Computed values

ferroelectric lithium metatantalate, (11-20) surface, d_slab = 5.2 Å by PBE -> E_vac − E_CBM 2.45 eV
gallium monosulfide in P63mc, 2D slab, number of layers: 3 by RPBE+D3 -> E_vac − E_CBM 3.57 eV
Ge4H, sheet, with Br for the outermost H by r2SCAN -> E_vac − E_CBM 5.48 eV
BiSbS3 in R3m, 2D slab, number of layers: 3 by LDA (remark: doubtful) -> E_vac − E_CBM 5.62 eV
K2HgO2 in I4/mmm, (100) surface, 7.8 Å film by MS2 -> E_vac − E_CBM 1.29 eV
Sc3In2N5 in C2/m, (100) surface, d_slab = 14.0 Å by rev-vdW-DF2 -> E_vac − E_CBM 3.92 eV
ditantalum pentoxide in Cmmm, (010) surface, d_slab = 19.7 Å by PW91 -> E_vac − E_CBM 4.74 eV [lab value: Ta2O5 (phase not stated): electron affinity = 3.2 eV]
SnSiGe2 in I-42d, (110) surface, 4.2 Å film, hydrogen-capped by LDA -> E_vac − E_CBM 3.30 eV
K2ClBr in R-3m, (10-10) surface, 3.8 Å film by LDA -> E_vac − E_CBM 2.32 eV
GeBi2Te4 in R3m, sheet, 1 layer by rVV10 (remark: doubtful) -> E_vac − E_CBM 5.15 eV
mercury(II) sulfide in P63mc, (10-10) surface, d_slab = 3.6 Å by revTPSS -> E_vac − E_CBM 4.10 eV
Sr2Cl2BrI in R3m, (11-20) surface, d_slab = 9.6 Å by PBE -> E_vac − E_CBM 2.83 eV